r2SCAN + SOC predicts that scheelite calcium tungsten oxide has a valence-band spin splitting of 0.00 meV, a valence-band spin-splitting strength α_v of 0.00 eV Å, a conduction-band spin splitting of 0.00 meV and a SOC-induced spin-splitting parameter α (conduction band) of 0.00 eV Å.